Simulation summary

1. an extra W atom in amorphous W39Si23N38, relaxed from the largest voids, mean over sites: r2SCAN (remark: this method missed its lab check; a learned potential made the glass; the glass settled further at some sites; other atoms move most in some hops; single hops understate the barrier to diffusion) lowest single-hop migration barrier 2.17 eV, transition-state solution energy for the easiest hop, relative to bulk tungsten 2.66 eV